WC gives AuCaCuLa (No. 216) a DOS within ~0.4 eV of EF of 0.666 states/eV per atom.
r²SCAN+SOC gives the point defect Cu(Mg) in AuMg2Zn3 (No. 166) (1 in 8) (remark: doubtful) a DOS within ~0.4 eV of EF of 0.215 states/eV per atom.
SOGGA gives the point defect P(Ru) in rutile-type ruthenium(IV) oxide (12.5% P) a DOS within ~0.4 eV of EF of 0.631 states/eV per atom.
r2SCAN gives the point defect Al(i) (q = 0) in AlCaCu (No. 139) (30-atom cell) a DOS within ~0.4 eV of EF of 0.334 states/eV per atom.
HSE06 predicts that Pb substituting for Al in B2 IrAl (Pm-3m) (3.12% Pb) has a DOS within ~0.4 eV of EF of 0.271 states/eV per atom.
r2SCAN predicts that Cr substituting for Fe in Co2FeSi (Fm-3m) (1 in 8) has a DOS within ~0.4 eV of EF of 0.227 states/eV per atom, a degree of spin polarisation around EF of 40.85 %, a net spin magnetization integrated over the cell of 45.99 μ_B and a largest local magnetic moment (spin contribution) of 3.099 μ_B.
r²SCAN+SOC predicts that the point defect V(Nb) (q = 0) in a sheet of AgNbS4Ta (28-atom cell) has a DOS within ~0.4 eV of EF of 0.435 states/eV per atom.
r2SCAN gives Al substituting for Ge (site 3 of 3) in Rh4Ge3Si (Pm) (1 in 12) a DOS within ~0.4 eV of EF of 0.406 states/eV per atom.
LDA gives CoNbRu5Ta (No. 123) a DOS within ~0.4 eV of EF of 1.132 states/eV per atom.
HSE03 predicts that Cu3MoSe4 (No. 215) has a DOS within ~0.4 eV of EF of 0.626 states/eV per atom.
r2SCAN predicts that AlLuPt (No. 62) has a DOS within ~0.4 eV of EF of 0.432 states/eV per atom.
HSE06 predicts that the point defect V(Sn) (q = 0) (9-fold site) in Ir6LaSn4 (No. 187) (33-atom cell) has a DOS within ~0.4 eV of EF of 0.444 states/eV per atom.
rVV10 gives a neutral Se vacancy (site 3 of 8) in Ta2Sn3S2Se8 (P3m1) (45-atom cell) (remark: doubtful: the cells may differ in a second way, such as a distortion that only some of them made, so their differences needn't come from the stated change) a DOS within ~0.4 eV of EF of 0.297 states/eV per atom.
PBEsol predicts that the point defect P(Se) in parkerite-type Bi2Rh3Se2 (12.5% P) has a DOS within ~0.4 eV of EF of 0.493 states/eV per atom.
PBEsol gives the point defect Al(Zr) in AlB2-type zirconium diboride (1 in 8) a DOS within ~0.4 eV of EF of 0.103 states/eV per atom.
WC gives the point defect Ni(Zn) (next to 4 Au and 4 Rh) in AuRh3Zn4 (No. 47) (1 in 16) a DOS within ~0.4 eV of EF of 0.519 states/eV per atom.